r2SCAN+rVV10 predicts that TaCl₅/α-cristobalite SiO₂(101) with 4.9 Si–CH₃ nm⁻² (coverage 0.61 × 10¹⁴ cm⁻², molecular state) has a q_ads (Bader, net) of -0.02 e and a vacuum-level change caused by the adsorbate of 0.06 eV.
r2SCAN+rVV10 predicts that atomic N on mono-H-terminated Si(111) (adsorbate density 0.87 nm^-2) (remark: at best metastable, as a reacted form is lower in r2SCAN+rVV10; a bond of the surface opens; some Bader basins are ill defined) has a q_ads (Bader, net) of -2.40 e.
rev-vdW-DF2 predicts that CCHCHO adsorbed on Ir(111) has a total net Bader charge summed over the adsorbate atoms of -0.54 e, an adsorbate-induced work function change, one adsorbate per 1.03 nm² of -0.77 eV and a harmonic ν_max of the adsorbate of 3059 1/cm.
rev-vdW-DF2 gives the SiH₂I adsorbate on a Si/Ti-terminated (131) slab of C54-type TiSi₂ (bulk axes a < b < c) a total net Bader charge summed over the adsorbate atoms of -0.69 e, an adsorbate-induced work function change, one adsorbate per 1.11 nm² of 0.31 eV and a harmonic ν_max of the adsorbate of 2086 1/cm.
r2SCAN+rVV10 predicts that AsH3 adsorbed on fluorinated monoclinic HfO2(-111), with 18.3 F per nm² (coverage 0.76 per nm², intact) (remark: the surface is metastable, as it has a lower form; a bond of the surface opens) has a q_ads (Bader, net) of 0.15 e and a vacuum-level change caused by the adsorbate of -0.41 eV.
rev-vdW-DF2 gives CH₃CH₂CH₂C adsorbed on the Mo (110) facet a total net Bader charge summed over the adsorbate atoms of -0.90 e, an adsorbate-induced work function change, one adsorbate per 1.12 nm² of -0.48 eV and a harmonic ν_max of the adsorbate of 3012 1/cm.
r2SCAN+rVV10 gives bare m-ZrO₂(1̄11) with adsorbed CHF₃ (coverage 0.75 × 10¹⁴ cm⁻², molecular state) a q_ads (Bader, net) of -0.03 e and a vacuum-level change caused by the adsorbate of -0.07 eV.
rev-vdW-DF2 predicts that NH₂ adsorbed on the (0001) face of ruthenium with an existing adlayer of 2.5 acac/nm² (1.59 nm² cell, acac: acetylacetonate) has a total net Bader charge summed over the adsorbate atoms of -0.35 e, an adsorption-induced work function shift Δφ of -0.32 eV and a harmonic ν_max of the adsorbate of 3361 1/cm.
r2SCAN+rVV10 predicts that SiH2(NHtBu)2 adsorbed on bare Co(0001) (coverage 0.68 × 10¹⁴ cm⁻², molecular state) (remark: at best metastable, as a reacted form is lower in r2SCAN+rVV10) has a q_ads (Bader, net) of -0.04 e, a ΔWF on adsorption of -1.16 eV and a size of the Hirshfeld-partitioned spin moment on the adsorbed species of 0.10 Bohr magnetons.
rev-vdW-DF2 gives CH₃NN adsorbed on the Pt (111) facet a total net Bader charge summed over the adsorbate atoms of -0.09 e, an adsorbate-induced work function change, one adsorbate per 1.29 nm² of -0.75 eV and a harmonic ν_max of the adsorbate of 3066 1/cm.
rev-vdW-DF2 gives CHC(CH)CH* on the Si-terminated hexagonal MoSi₂(101̄1) surface a total net Bader charge summed over the adsorbate atoms of -2.61 e, an adsorbate-induced work function change, one adsorbate per 1.07 nm² of -0.35 eV and a harmonic ν_max of the adsorbate of 3036 1/cm.
rev-vdW-DF2 predicts that Ta((CH3)3CN)(N(CH3)2)2N adsorbed on N-terminated ε-TaN(10-11) has a total net Bader charge summed over the adsorbate atoms of -1.01 e, an adsorbate-induced work function change, one adsorbate per 1.96 nm² of -0.60 eV and a harmonic ν_max of the adsorbate of 3062 1/cm.
r2SCAN+rVV10 predicts that HfCp2Me2 adsorbed on TiN(111), with a full layer of O in the places of the next N, and H on one O in three (coverage 1.08 × 10¹⁴ cm⁻², molecular state) (remark: an idealized termination) has a q_ads (Bader, net) of 0.05 e and a ΔWF on adsorption of -0.01 eV.
rev-vdW-DF2 gives Rh(acac)(CO)2 adsorbed on Rh(111) precovered with 1.3 acac per nm² (1.57 nm² cell, acac: acetylacetonate) a total net Bader charge summed over the adsorbate atoms of -0.51 e, an adsorption-induced work function shift Δφ of -0.16 eV and a harmonic ν_max of the adsorbate of 3046 1/cm.
rev-vdW-DF2 gives CH3C(CH2)CH3 adsorbed on Al-terminated RuAl(100) precovered with 1.9 tmm per nm² (1.07 nm² cell, tmm: trimethylenemethane) a total net Bader charge summed over the adsorbate atoms of -1.42 e, an adsorption-induced work function shift Δφ of 0.35 eV and a harmonic ν_max of the adsorbate of 2969 1/cm.
r2SCAN+rVV10 gives AlMe2Cl adsorbed on the bare GaP(110) surface (coverage 0.80 × 10¹⁴ cm⁻², molecular state) a q_ads (Bader, net) of 0.07 e and a vacuum-level change caused by the adsorbate of -0.04 eV.
r2SCAN+rVV10 predicts that H₂ adsorbate on a clean bixbyite Y₂O₃(111) slab (coverage 0.52 × 10¹⁴ cm⁻², molecular state) has a q_ads (Bader, net) of -0.01 e and a vacuum-level change caused by the adsorbate of -0.03 eV.
rev-vdW-DF2 predicts that Ni(CH₃N(CH₃)CH₂C(CH₃)O) on the Al/Ni-terminated NiAl(110) surface has a total net Bader charge summed over the adsorbate atoms of -0.77 e, an adsorbate-induced work function change, one adsorbate per 0.94 nm² of -1.42 eV and a harmonic ν_max of the adsorbate of 3057 1/cm.
r2SCAN+rVV10 predicts that acetylacetone (enol) adsorbed on β-Si3N4(0001) with 6.0 F and 6.0 NH per nm² (coverage 0.67 per nm², intact) has a q_ads (Bader, net) of 0.03 e and a vacuum-level change caused by the adsorbate of -0.59 eV.
rev-vdW-DF2 gives Rh(CH3CH(CH2)CH3)F adsorbed on Al/Rh-terminated RhAl(110) a total net Bader charge summed over the adsorbate atoms of -1.40 e, an adsorbate-induced work function change, one adsorbate per 1.01 nm² of -0.55 eV and a harmonic ν_max of the adsorbate of 2997 1/cm.
rev-vdW-DF2 predicts that atomic Cu adsorbed on Al-terminated θ-CuAl2(001) precovered with 6.8 CH3 per nm² (A = 1.46 nm²) (remark: the surface itself rearranges; the layer rearranges into a higher form than its reference, and a lower one may exist; an adsorbed atom has sunk below the surface) has a total net Bader charge summed over the adsorbate atoms of -1.61 e, an adsorption-induced work function shift Δφ of -0.03 eV and a harmonic ν_max of the adsorbate of 205 1/cm.
rev-vdW-DF2 gives NH₂ adsorbed on Si-terminated IrSi(011) (axes b < a < c) a total net Bader charge summed over the adsorbate atoms of -0.71 e, an adsorbate-induced work function change, one adsorbate per 1.57 nm² of -0.23 eV and a harmonic ν_max of the adsorbate of 3555 1/cm.
r2SCAN+rVV10 gives pyrrolidine adsorbed on hydroxylated α-Al2O3(0001), with 15.3 bridging OH per nm² (coverage 0.73 per nm², intact) a q_ads (Bader, net) of 0.05 e and a vacuum-level change caused by the adsorbate of -0.31 eV.
r2SCAN+rVV10 gives NO on clean Si₀.₅Ge₀.₅(100)-p(2×2) with buckled dimers (coverage 0.82 × 10¹⁴ cm⁻², molecular state) (remark: one random arrangement of the alloy; at best metastable, as a reacted form is lower in r2SCAN+rVV10; a bond of the surface opens) a q_ads (Bader, net) of -2.40 e, a vacuum-level change caused by the adsorbate of 0.04 eV and a size of the Hirshfeld-partitioned spin moment on the adsorbed species of 0.00 Bohr magnetons.